DFT results

Crystal, Case, Theory, Remark, Arrhenius activation energy of the reaction from the adsorbed state (250 °C) [eV], Log10 of the rate constant of the reaction from the adsorbed state in s⁻¹ (250 °C), Log10 of the reverse rate constant in s⁻¹ (250 °C), Log10 of the reaction probability per collision (250 °C)
"dried a-SiO2 with strained, exposed Si sites and 1.4 free OH/nm²", "reaction O-H* + RuCp2 → O-Ru(C5H5)* + CpH (RuCp2 = bis(cyclopentadienyl)ruthenium), cell footprint 1.45 nm², gas pressure set to 10 Pa", transition-state theory on HSE06-D3(BJ)//r2SCAN+rVV10, r2SCAN+rVV10 missed its lab check on sticking probabilities; one patch of a glass that a learned potential made; the slab has a lower form, 2.10, -8.1, 6.9, -18.5